At the PBEsol level, fergusonite LaNbO4 (C2/c) (at 12 GPa) shows a d$_{max}$ from La to its first coordination shell of 2.492 Å and a volumetric change of -7.409 %.